Calculated properties

[HSE06] cubic ordered In0.25Al0.75As in P-43m, Re_Al, chemically ordered alloy: distance from the Re atom to its nearest neighbour, As (charge +2) = 2.40 Å, displacement of the Re atom from the lattice site (charge +2) = 0.02 Å, distance from the Re atom to its nearest neighbour, As (charge +1) = 2.41 Å, displacement of the Re atom from the lattice site (charge +1) = 0.01 Å, distance from the Re atom to its nearest neighbour, As (charge 0) = 2.41 Å, displacement of the Re atom from the lattice site (charge 0) = 0.01 Å